Simulation summary

* Si diffusion step along Si(0)-Si(II)-O at the Si(001)-SiO2 boundary (structure A, entry 38, 2.34 Å Si-Si bond, 143° Si-O-Si angle): PET-MAD (a learned potential) E_form vs. the atom in crystalline Si 4.05 eV